Compound & System & Theory & Remark & Polycrystalline bulk modulus in the Hill approximation [GPa] & Isotropic aggregate shear modulus, (GV + GR)/2 [GPa] \\
\hline
Ge,Ce-codoped polar orthorhombic Hf0.5Zr0.5O2 (Pca2₁) with 3.12% Ge and 3.12% Ce on the cation sites & fully relaxed, single Hf15Zr15GeCeO64 SQS & r2SCAN+rVV10 & not checked against measurements & 211 & 107 \\
Mg,Mo-codoped polar orthorhombic HfO2 (Pca2₁) with 6.25% Mg and 6.25% Mo on the cation sites & fully relaxed, single Hf28Mg2Mo2O64 SQS & DFT-HSE06 & not checked against measurements & 168 & 100 \\
polar orthorhombic (Pca21) Hf0.75Zr0.25O2 with Ti on 3.12% of the cation sites & stress-free, one quasi-random Hf23Zr8TiO64 cell & r2SCAN+rVV10 & not checked against measurements & 217 & 117 \\
P21/c monoclinic phase of Hf0.5Zr0.5O2 with La dopants on 3.12% of cation sites and P co-dopants on 3.12% & fully relaxed, single Hf15Zr15LaPO64 SQS & r2SCAN+rVV10 & not checked against measurements & 162 & 82 \\